1. tetragonal In8 Mg1 (I4/mmm), Sn(Mg), 1 in 4: DFT-PBEsol (remark: doubtful) substitution energy 0.1 eV
2. NiAs-type TiS, B(S), 1 in 18: DFT-PBEsol substitution energy 3.0 eV
3. La2Ir4AlSn3 (P-4m2), Cd substituting for Al, 1 in 4: BEEF-vdW (remark: doubtful: it includes the strain energy of another functional's geometry) substitution energy 1.1 eV
4. cubic Ni2 O7 Y2 (Fd-3m), N(O) (next to 2 Ni), 1 in 28: r²SCAN+rVV10 substitution energy 3.8 eV
5. tetragonal As1 Cs1 Mg4 P2 (P4/mmm), Ge(As), 1 in 4: hybrid DFT (HSE06) (remark: doubtful: it includes the strain energy of another functional's geometry) substitution energy 2.3 eV
6. orthorhombic Al1 Pt5 (Cmmm), Ni(Pt) (site 1 of 3), 1 in 30: r²SCAN+rVV10 (remark: doubtful: it includes the strain energy of another functional's geometry) substitution energy -0.2 eV
7. tetragonal Cd2 Cu1 Ga1 Te4 (I-42m), In(Cd), 1 in 8: PET-MAD-S 1.6 (machine-learned potential) substitution energy 0.4 eV
8. IrSn (P-3m1), Ni substituting for Sn, 1 in 18: SOGGA (remark: doubtful: it includes the strain energy of another functional's geometry) substitution energy 2.9 eV